tetragonal ordered InP0.2As0.8 (I-4m2)
functional: r2SCAN
theoretical bandgap: 0.25 eV

tetragonal BaHg2As2 (I4/mmm), uniaxial strain ε = +2.4% along [110]
functional: LAK
theoretical bandgap: 0.00 eV

orthorhombic NaCaAsO4 (Pnma), cell parameters taken from NaMnAsO4
functional: PBE
theoretical bandgap: 3.98 eV

tetragonal RbLiPb2Cl6 (P4/mmm), P = 3 GPa
functional: HSE06@PBE
theoretical bandgap: 2.39 eV

Nb3Te5Se (Cm)
functional: r2SCAN
theoretical bandgap: 0.00 eV

orthorhombic Ni3In5Sn3Sb (Amm2)
functional: LDA
theoretical bandgap: 0.00 eV

ordered SnS0.5Se0.5, atomically thin sheet
functional: HSE06@PBE
theoretical bandgap: 1.43 eV

monoclinic Sc2YN3 (C2/m)
functional: PBE
remark: doubtful: the gap is so narrow that the bands may be crossed or inverted
theoretical bandgap: 0.04 eV